formula & space group & case & functional & remark & result \\
\hline
alpha-quartz SiO2 & P3221 & Zr on Si's site next to interstitial Li, charge 0, spin 1/2, about C2 symmetry, nucleus: O with 2 Si at 1.62 Å, 3.51 Å from the atom with the most spin, mean of 2 alike & DD-PBE0 on HSE06 geometries & - & isotropic part of the ¹⁷O hyperfine tensor -0.95 MHz; ¹⁷O anisotropic hfi parameter (A∥ − a)/2 -0.39 MHz; ¹⁷O nuclear quadrupole coupling e²Qq/h -5.54 MHz; integrated spin magnetization in the atom's Voronoi volume 0.005 electrons \\
monoclinic hafnia & P21/c, monoclinic & complex of a substitutional Ca impurity at the Hf site and a Cu interstitial, charge +2, spin 1/2, about C1 symmetry, nucleus: Hf with 7 O at 2.05 to 2.21 Å, 3.54 Å from the atom with the most spin, mean of 2 alike & HSE & - & integrated spin magnetization in the atom's Voronoi volume -0.004 electrons; d contribution to the site's PAW-sphere spin magnetisation -0.004 electrons \\
polar o-HfO2 with 6.25% of the cations replaced by Sn & - & (001)-oriented film at 0% epitaxial strain, biaxial, one Hf30Sn2O64 special quasirandom structure, uniform switching through the Pbcm phase, oxygen ions passing through the cation planes & GGA-PBEsol & the same calculation in r2SCAN+rVV10 missed its lab check; real films switch at far lower fields & theoretical intrinsic coercivity from the steepest slope of the polarization-reversal path, forward 17.4 MV/cm; ideal coercive field from the steepest point of the switching energy profile, backward 17.4 MV/cm \\
ring opening of Si(OH)2O(SiH2O)2, a cluster model of strained SiO2, by H2F3⁻ in aqueous solution at the Si–O bond of Si(OH)2-O & - & with 3 extra explicit water molecules and 1 M etchant, via an associative route & PBE0-D3(BJ)/SMD//B3LYP-D4 & this method missed its lab check; the change with temperature is unreliable & common logarithm of the transition-state theory (TST) rate per bond per second in 1 molar etchant at 80 °C 3.3 \\
aluminum nitride & - & substitutional Sb impurity at the N site, charge -1, spin 1/2, about Cs symmetry, nucleus: Al with 3 N at 1.92 to 1.93 Å, 1 Sb at 2.41 Å and 2 Al at 2.61 to 2.63 Å, with the most spin & DD-PBE0 on HSE06 geometries & the isotropic part lacks core polarization & isotropic component of the aluminum-27 hyperfine interaction 322 MHz; ²⁷Al anisotropic hyperfine constant b (A∥ = a + 2b) 29.8 MHz \\
fcc-Ir bicrystal with interstitial C at the asymmetric Σ27 (1 -4 1)/(-11 -4 5) interface, 35.4° misorientation & - & site 76 of 148, sorted from most to least stable with an ML potential, 1.06 solute atoms nm⁻² & r²SCAN & the solute changed the boundary's structure & d_min(C-Ir) 1.93 Å; Q_Bader of solute C -0.47 e; volume of the Voronoi polyhedron around the C solute 11.1 Å³ \\
H–Si(110) (one H on each surface Si) & - & ordered monolayer of the alkyne C8H6 (Si-H* + R-C≡CH → Si-CH=CHR*, R = phenyl), molecular coverage 3.19 nm⁻², 2 per periodic cell & rev-vdW-DF2 & this kind of calculation missed its lab check; such changes were mostly too negative & work function shift ΔΦ on coating (vacuum-level step, excluding band bending) -0.66 eV \\
reaction AlH(Me-amd)* → AlH* + Me-amd* on Al/Cu-terminated η2-CuAl(001) (axes b < c < a) & - & Me-amd: N,N'-dimethylacetamidinate & r2SCAN+rVV10//rev-vdW-DF2 & the same calculation in rev-vdW-DF2 missed its lab check & activation barrier relative to the adsorbed reactant 0.93 eV \\
Al(C2H5)3 adsorbed on Al/Sc-terminated Al3Sc(111) precovered with 2.5 (MeCp) per nm² & - & periodic surface cell of 2.03 square nanometres & r2SCAN+rVV10//rev-vdW-DF2 & the same calculation in rev-vdW-DF2 missed its lab check on clean surfaces; the surface itself rearranges; may include a further rebuilding of the surface & binding energy to the surface (negative if bound) -0.90 eV \\
HZO & Pc, monoclinic & complex of a substitutional C impurity at the O site and a substitutional La impurity at the Hf site, polar orthorhombic phase, Hf and Zr in alternate (001) planes, charge 0, spin 1/2, on the O site with 2 Hf and 2 Zr at a mean 2.19 Å, about C1 symmetry, nucleus: Hf with 6 O at 2.00 to 2.30 Å and 1 C at 2.17 Å, 2.17 Å from the atom with the most spin & DD-PBE0 on HSE06 geometries & this charge is never the stable one & integrated spin magnetization in the atom's Voronoi volume 0.021 electrons \\
InAl3P4 & P-43m & F on P's site, an ordered alloy & r2SCAN with HSE06 band edges & such peaks were too low in GaN & emission peak energy for radiative electron capture in charge state +2 0.88 eV \\
Ge & Fd-3m & interstitial B at the 90° Shockley partial, Burgers vector 1/6⟨112⟩, line along ⟨110⟩, glide plane (111), core structure: glide set, with the double-period reconstruction, one defect per 16.1 Å of line & HSE06 on r2SCAN geometries & not checked against measurements; an electronic state is unsure & thermodynamically stable defect charge state at the core, midgap Fermi level -1 e; stable q (bulk site, E_F − E_V = E_g/2) 1 e; (0/-1) transition level above the bulk valence band maximum for the defect at the dislocation core 0.19 eV; ε(+1/-1) − E_VBM in the bulk 0.51 eV \\